With rev-vdW-DF2, we obtain for cubic Rb2WI6 (rubidium tungsten iodide) in Fm-3m, #225 an average DOS within approximately ±0.2 eV of the Fermi level of 1.038 states/eV per atom.

With DFT-r2SCAN, we obtain for Sc2AlP3 in P-6m2 (at 10 GPa) an average DOS within approximately ±0.2 eV of the Fermi level of 0.160 states/eV per atom.